First-principles data

According to rev-vdW-DF2//r2SCAN+rVV10, the reaction Sn* + 4 F* + DME(g) → Sn vacancy + SnF4(DME)(g) (DME = 1,2-dimethoxyethane) at a top Sn atom (originally bonded to 5 O and 1 F) on rutile SnO₂(110) fluorinated to a coverage of 9.3 F atoms/nm² (surface area of 1.29 nm² per cell) (remark: not checked against measurements; sensitive to the slab's thickness) has an overall reaction energy per atom removed of 3.33 eV.
At the r2SCAN+rVV10 level, the reaction Hf* + 4 F* + 2 PMe3(g) → Hf vacancy + HfF4(PMe3)2(g) at a top Hf atom (originally bonded to 6 F; already out on the surface, 6.3 Å from its lattice site) on m-HfO₂(1̄11) fluorinated to 18.3 F per nm² (after surface restructuring, in a cell of 1.31 nm²) (remark: not checked against measurements; the surface has many rebuilt forms, and lower ones may exist; the surface is metastable, as it has a lower form) shows an overall reaction energy per atom removed of 0.82 eV.
According to RPBE//r2SCAN+rVV10, the etch reaction SnF4(s) + CH3SH(g) → SnF3(SCH3)(g) + HF(g) of crystalline SnF₄ (I4/mmm) (remark: only r2SCAN+rVV10 has a lab check's verdict) has an overall reaction energy per atom removed of -0.03 eV.
At the ωB97M-V//r2SCAN+rVV10 level, the reaction Hf* + 4 F* + 3 Htfac(g) → Hf vacancy + HfF(tfac)3(g) + 3 HF(g) (tfac = trifluoroacetylacetonate) at a top Hf atom (originally bonded to 6 F) on HfF₄(100) facet (surface area of 1.52 nm² per cell) (remark: r2SCAN+rVV10 missed its lab check on which materials etch) shows an overall reaction energy per atom removed of 2.95 eV.
At the r2SCAN+rVV10 level, the reaction Mg* + 2 F* + Al(CH3)3(g) → Mg vacancy + MgF(CH3)(g) + AlF(CH3)2(g) at a top Mg atom (originally bonded to 3 O and 3 F) on fluorinated MgO(111), with 13.1 F per nm² (surface area of 1.22 nm² per cell) (remark: this method missed its lab check on which materials etch) shows an overall reaction energy per atom removed of 7.03 eV.
At the RPBE//r2SCAN+rVV10 level, the reaction Zr* + 4 F* + 2 Si(CH3)3(OCH3)(g) → Zr vacancy + ZrF2(OCH3)2(g) + 2 SiF(CH3)3(g) at a top Zr atom (originally bonded to 6 F) on amorphous-state ZrF₄ (surface area of 1.39 nm² per cell) (remark: r2SCAN+rVV10 missed its lab check on which materials etch; one site of one small amorphous model) shows an overall reaction energy per atom removed of 1.03 eV.
According to RPBE//r2SCAN+rVV10, the reaction Al* + 3 F* + NH3(g) → Al vacancy + AlF3(NH3)(g) at a top Al atom (originally bonded to 6 F) on α-AlF₃(011̄2), six-coordinated site (surface area of 1.92 nm² per cell) (remark: not checked against measurements) has an overall reaction energy per atom removed of 1.83 eV.
At the r2SCAN+rVV10 level, the etch reaction MnCl2(s) + iPrOH(g) → MnCl(OiPr)(g) + HCl(g) of crystalline MnCl₂ (R-3m) shows an overall reaction energy per atom removed of 3.10 eV.
According to rev-vdW-DF2//r2SCAN+rVV10, the reaction La* + 3 Cl* + 3 HCOOH(g) → La vacancy + La(HCOO)3(g) + 3 HCl(g) at a top La atom (originally bonded to 8 Cl) on LaCl₃(101̄0) facet (surface area of 1.96 nm² per cell) (remark: r2SCAN+rVV10 missed its lab check on which materials etch) has an overall reaction energy per atom removed of 4.12 eV.
According to ωB97M-V//r2SCAN+rVV10, the reaction Sc* + 3 F* + SiI4(g) → Sc vacancy + ScF2I(g) + SiFI3(g) at a top Sc atom (originally bonded to 6 F) on six-coordinated surface site of ScF₃(100) (surface area of 1.62 nm² per cell) (remark: r2SCAN+rVV10 missed its lab check on which materials etch; includes a rearrangement of the surface; the vacancy's form may be peculiar to r2SCAN+rVV10) has an overall reaction energy per atom removed of 4.19 eV.
At the RPBE//r2SCAN+rVV10 level, the etch reaction CdF2(s) + C2H6(g) → CdF(C2H5)(g) + HF(g) of crystalline CdF₂ (Fm-3m) (remark: only r2SCAN+rVV10 has a lab check's verdict) shows an overall reaction energy per atom removed of 2.04 eV.
At the r2SCAN+rVV10 level, the reaction Ga* + 3 F* + 2 CF3COOH(g) → Ga vacancy + GaF(CF3COO)2(g) + 2 HF(g) at a top Ga atom (originally bonded to 5 F) on fivefold-coordinated site on GaF₃(011̄2) (surface area of 2.01 nm² per cell) (remark: this method missed its lab check on which materials etch) shows an overall reaction energy per atom removed of 4.32 eV.
According to rev-vdW-DF2//r2SCAN+rVV10, the reaction Sr* + 2 F* + Ga(NMe2)3(g) → Sr vacancy + SrF(NMe2)(g) + GaF(NMe2)2(g) at a top Sr atom (originally bonded to 7 F) on SrF₂(111) facet (surface area of 1.29 nm² per cell) (remark: r2SCAN+rVV10 missed its lab check on which materials etch) has an overall reaction energy per atom removed of 7.17 eV.
According to RPBE//r2SCAN+rVV10, the reaction Zn* + 2 F* + 2 SiBr4(g) → ZnBr2(g) + 2 SiFBr3(g) at the added Zn atom (originally bonded to 5 F) on ZnF₂(110) with a single extra ZnF₂ formula unit (surface area of 1.65 nm² per cell) (remark: r2SCAN+rVV10 missed its lab check on which materials etch) has an overall reaction energy per atom removed of -1.75 eV.
According to HSE06-D3(BJ)//r2SCAN+rVV10, the reaction Ni* + 2 Cl* + 2 THF(g) → NiCl2(THF)2(g) at the added Ni atom (originally bonded to 4 Cl) on NiCl2(10-14) with one added NiCl2 unit (1.44 nm² cell) (remark: not checked against measurements) has an overall reaction energy per atom removed of -0.39 eV.
At the r2SCAN+rVV10 level, the reaction In* + 3 F* + 2 Si(CH3)3(OCH3)(g) → In vacancy + InF(OCH3)2(g) + 2 SiF(CH3)3(g) at a top In atom (originally bonded to 3 O and 3 F) on fluorinated bixbyite In2O3(111), with 3.4 F per nm² (1.78 nm² cell) (remark: this method missed its lab check on which materials etch) shows an overall reaction energy per atom removed of 6.17 eV.
At the HSE06-D3(BJ)//r2SCAN+rVV10 level, the etch reaction NiF2(s) + HBr(g) → NiFBr(g) + HF(g) of crystalline NiF₂ (P42/mnm) (remark: only r2SCAN+rVV10 has a lab check's verdict) shows an overall reaction energy per atom removed of 2.51 eV.
At the HSE06-D3(BJ)//r2SCAN+rVV10 level, the reaction Cu* + Cl* + en(g) → Cu vacancy + CuCl(en)(g) (en = ethylenediamine) at a top Cu atom (originally bonded to 3 Cl) on CuCl(110) (1.60 nm² cell) (remark: not checked against measurements; the whole slab distorted, so it may not be the real surface) shows an overall reaction energy per atom removed of 0.99 eV.
At the HSE06-D3(BJ)//r2SCAN+rVV10 level, the reaction Fe* + 3 F* + 3 Sn(acac)2(g) → Fe vacancy + Fe(acac)3(g) + 3 SnF(acac)(g) at a top Fe atom (originally bonded to 5 F) on FeF3(01-12) at its fivefold site (1.33 nm² cell) (remark: r2SCAN+rVV10 missed its lab check on which materials etch; another spin state is close in energy) shows an overall reaction energy per atom removed of 2.54 eV.
According to rev-vdW-DF2//r2SCAN+rVV10, the etch reaction PbF2(s) + C2H6(g) → PbF(C2H5)(g) + HF(g) of crystalline PbF₂ (Fm-3m) (remark: only r2SCAN+rVV10 has a lab check's verdict) has an overall reaction energy per atom removed of 3.90 eV.
According to HSE06-D3(BJ)//r2SCAN+rVV10, the reaction Hf* + 4 F* + 3 H(Me2amd)(g) → Hf vacancy + HfF(Me2amd)3(g) + 3 HF(g) (Me2amd = N,N'-dimethylacetamidinate) at a top Hf atom (originally bonded to 6 F) on amorphous HfF4 (1.39 nm² cell) (remark: r2SCAN+rVV10 missed its lab check on which materials etch; one site of one small amorphous model) has an overall reaction energy per atom removed of 3.85 eV.
According to ωB97M-V//r2SCAN+rVV10, the etch reaction MgF2(s) + CH3CN(g) → MgF2(CH3CN)(g) of crystalline MgF₂ (P42/mnm) (remark: only r2SCAN+rVV10 has a lab check's verdict) has an overall reaction energy per atom removed of 3.14 eV.
At the RPBE//r2SCAN+rVV10 level, the reaction Pd* + 2 Cl* + 2 Hhfac(g) → Pd vacancy + Pd(hfac)2(g) + 2 HCl(g) at a top Pd atom (originally bonded to 4 Cl) on (110) face of alpha-PdCl₂ (surface area of 1.55 nm² per cell) (remark: r2SCAN+rVV10 missed its lab check on which materials etch) shows an overall reaction energy per atom removed of 1.40 eV.
At the rev-vdW-DF2//r2SCAN+rVV10 level, the etch reaction Ni(s) + CH3COOH(g) → Ni(CH3COO)(g) + 0.5 H2(g) of bulk nickel (Fm-3m) (remark: only r2SCAN+rVV10 has a lab check's verdict) shows an overall reaction energy per atom removed of 3.35 eV.
At the RPBE//r2SCAN+rVV10 level, the reaction Cr* + 3 F* + Hhfac(g) → Cr vacancy + CrF2(hfac)(g) + HF(g) at a top Cr atom (originally bonded to 5 F) on CrF3(01-12) at its fivefold site (1.27 nm² cell) (remark: r2SCAN+rVV10 missed its lab check on which materials etch; includes a rearrangement of the surface) shows an overall reaction energy per atom removed of 2.97 eV.
At the RPBE//r2SCAN+rVV10 level, the etch reaction CuCl2(s) + H(Me2amd)(g) → CuCl(Me2amd)(g) + HCl(g) (Me2amd = N,N'-dimethylacetamidinate) of crystalline CuCl₂ (C2/m) (remark: only r2SCAN+rVV10 has a lab check's verdict) shows an overall reaction energy per atom removed of 0.68 eV.
At the ωB97M-V//r2SCAN+rVV10 level, the reaction Ga* + 3 HCl(g) + DME(g) → Ga vacancy holding 3 H + GaCl3(DME)(g) (DME = 1,2-dimethoxyethane) at a top Ga atom (originally bonded to 3 O) on bare β-Ga2O3(010) (1.37 nm² cell) (remark: not checked against measurements; the surface is metastable, as it has a lower form) shows an overall reaction energy per atom removed of -5.02 eV.
According to RPBE//r2SCAN+rVV10, the reaction La* + 3 F* + 2 Hacnac(g) → La vacancy + LaF(acnac)2(g) + 2 HF(g) (acnac = 4-iminopent-2-en-2-olate) at a top La atom (originally bonded to 9 F) on LaF3(0001) (1.33 nm² cell) (remark: r2SCAN+rVV10 missed its lab check on which materials etch) has an overall reaction energy per atom removed of 3.62 eV.
At the ωB97M-V//r2SCAN+rVV10 level, the reaction Ca* + 2 CH3OH(g) → Ca vacancy holding 2 H + Ca(OCH3)2(g) at a top Ca atom (originally bonded to 5 O) on CaO(100) at zero adsorbate coverage (surface area of 1.37 nm² per cell) (remark: r2SCAN+rVV10 missed its lab check on which materials etch) shows an overall reaction energy per atom removed of 2.08 eV.
According to rev-vdW-DF2//r2SCAN+rVV10, the etch reaction CaF2(s) + CH3OH(g) → CaF(OCH3)(g) + HF(g) of crystalline CaF₂ (Fm-3m) (remark: only r2SCAN+rVV10 has a lab check's verdict) has an overall reaction energy per atom removed of 4.77 eV.